First-principles data

gas-phase ion-pair formation e⁻ + InMe(OtBu) → In(OtBu)⁺ + CH3⁻ + e⁻ / CCSD(T)//ωB97X-D3(BJ) (remark: not checked against measurements) / thermochemical threshold energy at 0 K: 8.84 eV
amorphous HfO2 on monolayer WS2, O atom (bonded to 3 Hf at 1.97 to 2.20 Å; 2.1 Å from the defect's centre; 3.3 Å into the amorphous HfO2 from the interface) at an O vacancy (charge 0; 4.2 Å into the amorphous HfO2 from the interface) in a stack / PBEsol ΔSCF on HSE06+D3(BJ) geometries (remark: atoms' shifts narrowly missed their lab check; one small model of the interface) / core-level O 1s binding-energy shift (relative to the mean line inside the amorphous HfO2 without the defect): 0.17 eV / initial-state part of the O 1s shift (relative to the mean line inside the amorphous HfO2 without the defect): 0.24 eV / final-state (screening) part of the O 1s shift (relative to the mean line inside the amorphous HfO2 without the defect): -0.07 eV